Simulation summary

Within r2SCAN+rVV10, TlMgF3 [Pm-3m] is found to have a ρ of 7.10 g/cc, an energy relative to the most stable decomposition products of -5 meV/atom and a cohesive energy of 4.47 eV/atom.
Within DFT (PBE), LiScPt [F-43m] is found to have a ρ of 6.83 g/cc, an energy relative to the most stable decomposition products of 144 meV/atom, a cohesive energy of 4.42 eV/atom and a density of states at the Fermi level of 0.34 per eV per atom.
Within r2SCAN meta-GGA, SrPtTl2 [Cmcm] is found to have a ρ of 11.14 g/cc, an energy relative to the most stable decomposition products of -12 meV/atom, a cohesive energy of 3.45 eV/atom and a density of states at the Fermi level of 0.53 per eV per atom.
Within r2SCAN meta-GGA, KTaP2O6(P2O7) [P212121] is found to have a ρ of 3.41 g/cc, an energy relative to the most stable decomposition products of -31 meV/atom and a cohesive energy of 5.62 eV/atom.
KNb2O5 [I41/amd] was studied in DFT (PBEsol), where its ρ equals 5.13 g/cc and its density of states at the Fermi level equals 0.13 per eV per atom.
Within r2SCAN meta-GGA, NaCuTe [Pnma] is found to have a ρ of 5.43 g/cc, an energy relative to the most stable decomposition products of 46 meV/atom and a cohesive energy of 2.98 eV/atom.
Within r2SCAN meta-GGA, NaCa2N [P63/mmc] is found to have a ρ of 1.80 g/cc, a cohesive energy of 3.17 eV/atom and a density of states at the Fermi level of 0.313 per eV per atom.
BaAc2BeO5 [I4/mcm] was studied in DFT (PBEsol), where its ρ equals 8.53 g/cc.
Within r2SCAN meta-GGA, SnF2 [P4/nmm] is found to have a ρ of 4.06 g/cc, an energy relative to the most stable decomposition products of 76 meV/atom and a cohesive energy of 4.00 eV/atom. Experimentally, SnF2 (C2/c) has a cohesive energy of 3.81 eV per atom (heats of formation). Experimentally, SnF2 (monoclinic, C2/c) has a density of 4.85 g/cm³.
Within r2SCAN+rVV10, NaFeSe2 [I-42d] is found to have a ρ of 3.81 g/cc, an energy relative to the most stable decomposition products of 32 meV/atom and a cohesive energy of 3.60 eV/atom.
SrSiN2 [P21/c] was studied in r2SCAN+rVV10, where its ρ equals 4.38 g/cc, its energy relative to the most stable decomposition products equals -93 meV/atom and its cohesive energy equals 5.55 eV/atom.
Within r2SCAN meta-GGA, NbWNO7 [Imm2] is found to have a ρ of 5.46 g/cc, an energy relative to the most stable decomposition products of 156 meV/atom and a cohesive energy of 5.73 eV/atom.
La3B2N3 [P2/m] was studied in DFT (PBEsol), where its ρ equals 6.15 g/cc and its density of states at the Fermi level equals 0.31 per eV per atom.
Within r2SCAN+rVV10, Rb2RhCl4F [P4/mmm] is found to have a ρ of 3.36 g/cc, an energy relative to the most stable decomposition products of 56 meV/atom and a cohesive energy of 3.49 eV/atom.
Within r2SCAN+U, wolframite-type FeVO4 [P2/c] is found to have a ρ of 4.76 g/cc and an energy relative to the most stable decomposition products of 31 meV/atom. In the lab, FeVO4 (P-1) shows a density of 3.68 g/cm³.
CdAlCl4 [P-1] was studied in r2SCAN+D4, where its ρ equals 2.83 g/cc.